[PBE0-D3(BJ)] the gas-phase reaction CH3CH(CH3)CHC(CH3)CH3 → CH3C(CH3)CC(CH3)CH3 + H2 (remark: not checked against measurements): reaction enthalpy at 298 K = 164.3 kJ/mol, reaction entropy at 298 K and 1 bar = 120 J/(mol K)
[harmonic transition-state theory on rev-vdW-DF2] MoO2Br2* → MoO2Br* + Br* on O-precovered, Si-terminated tetragonal MoSi2(112) (12.1 O/nm²), 1.24 nm² cell (remark: this method missed its lab check on clean surfaces' barriers; the surface itself rearranges; the layer has a lower arrangement that the search missed; the layer rearranges into a higher form than its reference, and a lower one may exist; may include a further rebuilding of the surface): log10 of the backward rate constant in s⁻¹ (300 °C, per site at unit coverages) = -4.6
[DD-PBE0] H at an interstitial site in amorphous In-Ga-Zn oxide (In:Ga:Zn = 3:1:1 at. ratio), mean over samples, Fermi level at the conduction band minimum, against ½H2 (remark: a learned potential made the glass; not checked against measurements): formation energy at the most stable site (charge +1) = -1.00 eV, formation energy at the most stable site (charge -1, counting only the hydride at -1) = 0.62 eV
[r²SCAN] reduced-density amorphous InGaZnO4 (ρ = 5.53 g cm⁻³), O atom (bonded to 3 Ga; 1.74 Å from the defect) at interstitial H (charge -1; as a hydroxyl; nearest metals Ga at 2.4 Å, In at 2.6 Å, In at 2.7 Å, Ga at 2.7 Å and Ga at 2.9 Å) (remark: not checked against measurements; a learned potential made the glass; metals trap two of the electrons, and in HSE06 such forms are almost never as stable as charge +1; without the cell's charged background, about 0.2 eV higher per unit of positive charge; with the core hole its sign may differ): initial-state O 1s binding-energy shift (relative to its element's mean in the defect-free film) = 0.23 eV, initial-state O 1s binding-energy shift (relative to the same atom without the defect) = -0.17 eV
[PBE0-D3(BJ)/SMD//B3LYP-D4] F⁻ attack on a Ge(SiH3)2(OH)-SiH3 cluster representing SiGe with Ge–Si bond rupture in aqueous medium, 3 further explicit waters, etchant at 1 mol/L, associative path (remark: this method missed its lab check): Gibbs energy of the reactant complex relative to the separated reactants (25 °C) = 20.4 kJ/mol, Gibbs energy of the first intermediate relative to the separated reactants (adduct, 25 °C) = 43.6 kJ/mol, Gibbs energy of the second transition state relative to the separated reactants (Ge-Si breaks, 25 °C) = 145.3 kJ/mol, Gibbs energy of the second intermediate relative to the separated reactants (with the bond broken and a new group on the center, 25 °C) = 133.7 kJ/mol, Gibbs energy of the third transition state relative to the separated reactants (H transfer, 25 °C) = 140.5 kJ/mol, Gibbs energy of the product complex relative to the separated reactants (25 °C) = 53.5 kJ/mol
[ωB97M-V//r2SCAN+rVV10] fluorinated bixbyite In2O3(111), with 3.4 F per nm², reaction In* + 3 F* + HNMe2(g) → In vacancy + InF2(NMe2)(g) + HF(g) at a top In atom (originally bonded to 3 O and 3 F), 1.78 nm² cell (remark: r2SCAN+rVV10 missed its lab check on which materials etch): overall reaction energy per atom removed = 7.05 eV
[PBEsol ΔSCF on r2SCAN+rVV10 geometries] Al2O3(0001) (α phase, clean surface), C atom (bonded to 3 H and S) of intact adsorbed MeSH, coverage 0.73 per nm² (remark: its lab check passed, but had no case like this): core-level C 1s binding energy (from the vacuum level of the adsorbate-free surface, calibrated to one measured line) = 291.30 eV
[RPBE-D3//r2SCAN+rVV10] AlMe2Cl adsorbed on amorphous SiO2 with 4.1 Si-CH3 per nm², coverage 0.69 per nm², intact (remark: not checked against measurements; one small patch, and a learned potential made the glass; counts from the monomer, though the vapour can be largely dimers): adsorption energy (negative if bound) = -0.84 eV
[scalar-relativistic r2SCAN] an isolated pair of neutral Sn and Lu atoms, lowest electronic state found, the interaction energy over the bare nuclei's repulsion (remark: not checked against measurements): screening function (0.4 Å apart) = 0.0619, screening function (0.45 Å apart) = 0.0479, screening function (0.5 Å apart) = 0.0376, screening function (0.6 Å apart) = 0.0243, screening function (0.7 Å apart) = 0.0162, screening function (0.8 Å apart) = 0.0108
[HSE] oxygen vacancy (V_O) close to the interface between amorphous Al2O3 and amorphous SiO2, 2.1 Å into the amorphous Al2O3 from interface 2, at a site bonded to 3 Al (remark: one site in one model; shallow levels aren't counted; includes a wider rearrangement of the stack; a lower structure may be missing): stable charge with the Fermi level at the VBM of amorphous Al2O3 = 2 e, stable charge with the Fermi level at the CBM of amorphous Al2O3 = -2 e
[dielectric-dependent range-separated hybrid r2SCAN] H-adatom defect on free-standing monolayer PdSe2 in the pentagonal phase (remark: such values missed their lab check): transition level above valence band (+1/0) = 0.96 eV, transition level below conduction band (+1/0) = 1.84 eV, transition level relative to the vacuum level (+1/0) = -5.34 eV, transition level above valence band (0/-1) = 1.72 eV, transition level below conduction band (0/-1) = 1.09 eV, transition level relative to the vacuum level (0/-1) = -4.58 eV
[r²SCAN] Pt2Si in I4/mmm, V_Pt–V_Si complex (remark: this method missed its lab check on diffusion in compounds; a lower path may exist): migration barrier (along c) = 1.39 eV, activation energy of diffusion, formation plus migration (along c, stoichiometric crystal at 300 °C) = 3.71 eV, migration barrier counted from the lowest metastable state on its path (along c) = 1.15 eV
[RPBE//rev-vdW-DF2] the reaction Mo(OH)Cl4* → MoOCl4* + H* on Mo/N-terminated β-Mo2N(001): activation barrier from the adsorbed reactant = 1.23 eV
[GGA-PBEsol] Σ5 (001) twist grain boundary in fcc Au (remark: the same calculation in r2SCAN missed its lab check): grain boundary energy = 0.422 J/m²
[PBE0-D3(BJ)//ωB97X-D3(BJ)] the gas-phase ligand exchange In(CH3)3 + SiH(CH3)3 → InH(CH3)2 + Si(CH3)4 (remark: not checked against measurements): activation enthalpy at 298 K (from separated reactants, singlet path) = 121.2 kJ/mol
[DD-PBE0 on HSE06 geometries] hexagonal GaN, nickel at the gallium position, charge -1, spin 1, about C1 symmetry, nucleus: Ni with 4 N at 2.01 to 2.03 Å, part of the defect and with the most spin (remark: transition-metal guests' couplings missed their lab check; much of the isotropic part may be the PAW potential's error; the orbital term is left out, and may be large): isotropic ⁶¹Ni hyperfine coupling a = 48.0 MHz
[r²SCAN] Ru_i in Si-rich a-SiN:H with 13 at.% H, charge +4, mean over cells' lowest sites (remark: the glass is a bond-switching model): net spin moment = 0 μB
[r2SCAN+rVV10] Pt_2 cluster on monolayer MoS2, lowest form found, unreacted with the surface (remark: this method missed its lab check): binding energy per atom against isolated adatoms (positive if bound) = 0.16 eV, energy to detach one atom as an isolated adatom = 0.32 eV, energy per atom relative to the bulk metal = 2.84 eV, binding energy per atom against free atoms (positive if bound) = 3.27 eV
[r2SCAN-D4//ωB97X-D3(BJ)] gas-phase reaction between SiH2Cl2 and atomic Cl yielding SiHCl2 and HCl by abstraction: reaction enthalpy at 298 K = -63.9 kJ/mol
[r²SCAN] Os in P63/mmc, Al in solid solution (remark: this method missed its lab check on differences between solutes): equilibrium activation energy of diffusion by vacancies, from its most stable site = 5.94 eV
[ωB97M-V/C-PCM//B3LYP-D4] the aqueous cleavage of the Si-O bond of Si(OH)3-OSi(OH)3 (a cluster model of SiO2) by HF with H3O⁺, 3 further explicit waters, etchant at 1 mol/L, its parts already together, associative path (remark: this method missed its lab check): Gibbs energy of the reactant complex relative to the separated reactants (25 °C) = 12.5 kJ/mol, Gibbs energy of the first transition state relative to the separated reactants (Si-F forms and 2 H transfers, 25 °C) = 54.9 kJ/mol, Gibbs energy of the first intermediate relative to the separated reactants (adduct, 25 °C) = 8.2 kJ/mol, Gibbs energy of the second transition state relative to the separated reactants (2 H transfers, 25 °C) = 44.8 kJ/mol, Gibbs energy of the second intermediate relative to the separated reactants (adduct, 25 °C) = 23.9 kJ/mol, Gibbs energy of the third transition state relative to the separated reactants (H transfer, 25 °C) = 31.0 kJ/mol
[CCSD(T)//ωB97X-D3(BJ)] H⁻ + SiBrI⁺ ion-pair channel of gas-phase SiHBrI under electron impact (remark: not checked against measurements): thermochemical threshold energy at 0 K = 10.28 eV
[LC-ωPBE-D3(BJ)/SMD//B3LYP-D4] aq. reaction producing AlCl(OH)2(H2O) + SbH3 from HCl + Al(OH)2(SbH2)(H2O), undissociated molecules at 1 mol/L in pure water, no explicit solvent (remark: checked against only a few measurements): Gibbs energy of reaction at 25 °C = -117.5 kJ/mol
[LDA on r2SCAN+rVV10 geometries] shorted metal-ferroelectric-metal structure of Pca2_1 Hf0.5Zr0.5O2(111) with Ru(0001) as top and bottom electrodes, 6 cation planes thick, ordered alloy, hcp Ru strained to fit the film, abrupt single-domain model, polarization counted from cubic fluorite, with 1/4 O added for each outermost cation at its top interface (remark: not checked against measurements): difference between the polarities in the two interfaces' mean electron barrier (polarized up minus down) = -0.07 eV, energy difference between the polarities (polarized up minus down) = -0.33 J/m²